DFT results

compound, space group, method, "fraction of the positive expansion contribution compensated by NTE modes (mode Grüneisen parameter γ_i < 0) at 300 K, calculated with HSE06 [%]"
La3Se4, I-43d, first-order quasi-harmonic phonons in HSE06 (with r2SCAN's k-mesh correction), 0.00